According to r2SCAN meta-GGA, V solute atom in the [001]-tilt Σ5 (210) symmetric grain boundary of bcc Mo (substituting for Mo on the boundary plane, one solute atom per 0.89 nm²) (remark: this method missed its lab check) has a solute segregation energy, referenced to a substitutional site in bulk Mo (negative values favour segregation) of 0.00 eV.
At the r2SCAN meta-GGA level, Sc segregated to the coincidence interface between Mo(110) and Ru(0001) (area per solute 1.05 nm², surface cell ratio 15:16, relative rotation 24.7°, residual Ru strain 3% / 0.9%) (remark: not checked against measurements; an idealized interface, with no sites tried inside the Ru) shows an E_seg at the most favorable segregation site, relative to a substitutional site in bulk Mo (negative if bound) of -0.44 eV.
According to r2SCAN meta-GGA, In at the Mo(110)/TiN(111) coincidence interface with Ti-terminated TiN (substitutional at the most loosely packed Mo site, 0.98 nm² per solute, 14:13 supercell matching, rotation 0.8°, in-plane strain in TiN of 0.2% and -2.7%) (remark: not checked against measurements; an idealized interface, with no sites tried inside the TiN) has a solute segregation energy, referenced to a substitutional site in bulk Mo (negative values favour segregation) of -0.55 eV.